Simulation summary

M-fergusonite terbium niobate was studied in r²SCAN, where its formation energy per atom equals -3.5 eV per atom. La2N (R-3m) was studied in r²SCAN, where its formation energy per atom equals -1.0 eV per atom. As measured, OsP2 (Pnnm) has a formation enthalpy of -33 kcal/mol (298 K). Within r²SCAN, marcasite-type osmium diphosphide is found to have a formation energy per atom of -0.6 eV per atom. SnHPO₃·H₂O (P1, no. 1) was studied in r2SCAN+rVV10, where its formation energy per atom equals -1.4 eV per atom.